At the MACE-MPA-0 (machine-learned potential) level, an Ag3 Au2(010) slab (No. 71) (4.1 Å thick) shows a surface energy σ of 0.83 J m⁻². At the r²SCAN level, an Al5 Cu1(110) slab (No. 47) (9.0 Å thick) shows a surface energy σ of 0.90 J m⁻². At the r2SCAN+rVV10+SOC level, a Ba1 In5 Ir2(100) slab (No. 71) (10.9 Å thick) (remark: doubtful: it includes the strain energy of another functional's geometry) shows a surface energy σ of 1.13 J m⁻². At the HISS level, a Gd1 Pd2 Si1(001) slab (No. 62) (8.3 Å thick) (remark: doubtful: it includes the strain energy of another functional's geometry) shows a surface energy σ of 1.56 J m⁻². According to HSE06, the (110) surface of WPd5Cu4 (P4/mmm) (7.9 Å film) (remark: doubtful: it includes the strain energy of another functional's geometry) has a surface energy σ of 1.66 J m⁻². At the HSE06 level, an Al7 Ti3(110) slab (No. 12) (15.0 Å thick) (remark: doubtful: it includes the strain energy of another functional's geometry) shows a surface energy σ of 1.83 J m⁻². According to PET-OMat-S (machine-learned potential), a Ba1 Cu2 Hf1 Se4(001) slab (No. 23) (8.5 Å thick) has a surface energy σ of 0.14 J m⁻². According to PBEsol, a Cu2 O2 S2 Sr2 Zn1(100) slab (No. 139) (7.9 Å thick) has a surface energy σ of 0.81 J m⁻². According to HSE06, a C2 In2 V1 Zr3(11-20) slab (No. 156) (8.1 Å thick) (remark: doubtful: it includes the strain energy of another functional's geometry) has a surface energy σ of 2.00 J m⁻². At the HSE06 level, a Si2 V2 W1(100) slab (No. 127) (9.7 Å thick) (remark: doubtful: it includes the strain energy of another functional's geometry) shows a surface energy σ of 2.60 J m⁻². According to EAM (force field), an Ag1 Al1 Zr1(110) slab (No. 63) (9.1 Å thick) has a surface energy σ of 1.42 J m⁻². According to MACE-MPA-0 (machine-learned potential), an Ag1 Mg1 Sr6(100) slab (No. 139) (11.4 Å thick) has a surface energy σ of 0.32 J m⁻².